Computed values

Calculations on the Σ41 (338)[1-10] symmetric tilt grain boundary in bcc Nb with RPBE (remark: the same calculation in r2SCAN missed its lab check; may depend on the cell's size) yield a grain boundary energy of 0.913 J/m².